Computed values

La3Co2Ga3 (C2/m)
functional: r2SCAN meta-GGA
shear elastic modulus: 32 GPa
elastic modulus: 82 GPa

Sc₃CuSi₂ (Pnma)
functional: r²SCAN+rVV10
density: 3.86 g/cm³
formation energy with respect to competing phases: 34 meV/atom
E_coh per atom: 5.11 eV atom⁻¹
DOS at EF: 0.58 per eV per atom

ZnSiSb2 (I-42d), (110) surface
functional: r2SCAN meta-GGA
remark: on (110), O next to Si, H to Sb
energy of dissociatively adsorbed H₂O with adjacent fragments, using the r²SCAN functional: -1.52 eV

Zr5Sn3Si (P63/mcm)
functional: r2SCAN meta-GGA
mean atomic volume: 21 Å³/atom

ZrTaSi (I4/mmm)
functional: GGA-PBEsol
E_f: -0.8 eV atom⁻¹

K₂NaGaP₂ (Ibam)
functional: r²SCAN+rVV10
shear elastic modulus: 18 GPa
elastic modulus: 44 GPa

SmCrGeO5 (Pbam)
functional: r²SCAN+U
density: 6.48 g/cm³
formation energy with respect to competing phases: -32 meV/atom

SrPr₂O₄ (Pnma)
functional: r2SCAN meta-GGA
E_f: -3.4 eV atom⁻¹

YScSe₂ (R3m)
functional: r²SCAN+rVV10
net magnetization: 0.0 Bohr magnetons per atom

ordered TiGe₀.₇₅Si₀.₂₅ (P2₁/m), interstitial N atom
functional: GGA-PBEsol
single-atom nitrogen binding energy in the host: -0.04 eV
change in cell volume induced by one extra nitrogen atom: 6.6 Å³
ΔM_tot of the cell on adding one N atom: 0.00 Bohr magnetons

TbPt₂In (Pnma)
functional: r2SCAN meta-GGA
shear elastic modulus: 35 GPa
elastic modulus: 96 GPa

DyVO4 (I41/amd)
functional: r²SCAN+rVV10
density: 5.85 g/cm³
formation energy with respect to competing phases: -193 meV/atom

kesterite Cu₂ZnGeTe₄, interstitial Na atom
functional: the study of a defect (r²SCAN, against HSE06's band edges)
formation energy of the defect with the Fermi level at mid-gap, under growth conditions that favour it: 1.34 eV
formation energy of the interstitial with the Fermi level at midgap, referenced to the pure element: -0.51 eV

La3YO6 (R-3), Mg on Y's site
functional: the study of a defect (r²SCAN, against HSE06's band edges, with one trapped carrier's self-interaction removed)
formation energy of the defect with the Fermi level at mid-gap, under growth conditions that favour it: 0.32 eV

MgNi7S16 (R-3)
functional: r2SCAN meta-GGA
shear elastic modulus: 65 GPa
elastic modulus: 156 GPa

Cs2SnAs2Se9 (P21)
functional: DD-r²SCANH with spin-orbit coupling
smallest vertical gap relative to the band gap Eg, both from DD-r2SCANH: 0.14 eV

Y₃Pd₂ (R3̄)
functional: r²SCAN+rVV10
mean atomic volume: 24 Å³/atom

Zr₄BN₂ (023) surface (Cmcm)
functional: r2SCAN meta-GGA
remark: on (023), next to Zr
energy of dissociatively adsorbed H₂ with adjacent fragments, using the r²SCAN functional: -1.94 eV

BaGa₂SiSe₆ (P1)
functional: r²SCAN+rVV10
bulk modulus: 35 GPa

V₈C₇ (P4₃32)
functional: GGA-PBEsol
density: 5.83 g/cm³
formation energy with respect to competing phases: 4 meV/atom
DOS at EF: 0.47 per eV per atom
lab value: density 5480 kg/m³ (cubic)

Zr4Os2C (Fd-3m)
functional: r2SCAN meta-GGA
density: 10.40 g/cm³
formation energy with respect to competing phases: 97 meV/atom
E_coh per atom: 7.24 eV atom⁻¹
DOS at EF: 0.58 per eV per atom

silicon monoselenide (SiSe) (Cmc2₁)
functional: G0W0@r²SCAN (with r²SCAN's spin-orbit coupling added)
minimum vertical band gap from one-shot GW with spin-orbit coupling: 1.19 eV
computed G0W0+SOC direct–fundamental gap difference: 0.05 eV

MgPd2Sb (Fm-3m)
functional: r2SCAN meta-GGA
mean atomic volume: 17 Å³/atom

double perovskite La₂MnTiO₆
functional: r²SCAN+U
shear elastic modulus: 72 GPa
elastic modulus: 188 GPa